First-principles data

crystal & case & method & remark & result \\
\hline
amorphous SiOCN with 11% H (modelled as Si40O40N18C10H14) & reaction Si-N + HBr → Si-Br + H-N of one molecule with one Si-N bond, at one 1.78 Å bond picked as typical, with the attacked Si bonded to 1 O, 2 N and 1 C, and the leaving N to 3 Si at angles of 109° and 126° to the bond, in the product & r2SCAN+rVV10 & the glass is a bond-switching model; the attacked bond doesn't fully break & distance from the attacked Si to the leaving N 1.93 Å; distance from the attacked Si to the molecule's Br 2.59 Å; distance from the molecule's Br to the transferred H 2.77 Å; distance from the leaving N to the transferred H 1.05 Å \\
amorphous Si4O5N2 & reaction Si-N + H2 → Si-H + H-N of one molecule with one Si-N bond, at one 1.74 Å bond picked as typical, with the attacked Si bonded to 2 O and 2 N, and the leaving N to 3 Si at angles of 115° and 126° to the bond, in the product & r2SCAN+rVV10 & a learned potential made the glass & distance from the attacked Si to the leaving N 3.32 Å; distance from the attacked Si to the molecule's attacking H 1.44 Å; distance from the molecule's attacking H to the transferred H 2.60 Å; distance from the leaving N to the transferred H 1.02 Å \\